With r2SCAN molecular dynamics, we obtain for the recoil ejection of F from the surface of (001)-oriented fluorinated monoclinic HfO$_2$ with 7.6 bridging F per nm², then modified by 5.7 exchanges per nm² of O for 2 F (kick along the outward normal to the F atom, which has 3 F-Hf bonds to the surface and lies 2.37 Å below the highest atom, 1.06 nm² cell at 0 K, one trajectory after a recoil of 16.62 eV) a F kinetic energy perpendicular to the surface at 44.93 fs of 2.17 eV, a F kinetic energy perpendicular to the surface at 55.16 fs of 1.78 eV and a F kinetic energy perpendicular to the surface at 67.64 fs of 1.56 eV.
Calculations on the recoil ejection of F from the surface of fluorinated bixbyite In$_2$O$_3$(111) (3.4 bridging F nm⁻²) (kick along the outward normal to the F atom, which has 2 F-In bonds to the surface and is outermost, 1.78 nm² cell at 0 K, one trajectory after a recoil of 5.29 eV) with r2SCAN molecular dynamics (remark: the fragment may still share charge with the slab where its flight was stopped) yield a F kinetic energy perpendicular to the surface at 7.51 fs of 4.60 eV, a F kinetic energy perpendicular to the surface at 15.91 fs of 3.35 eV, a F kinetic energy perpendicular to the surface at 24.12 fs of 2.41 eV, a F kinetic energy perpendicular to the surface at 35.95 fs of 1.63 eV, a F kinetic energy perpendicular to the surface at 50 fs of 1.22 eV and a F kinetic energy perpendicular to the surface at 63.13 fs of 1.01 eV.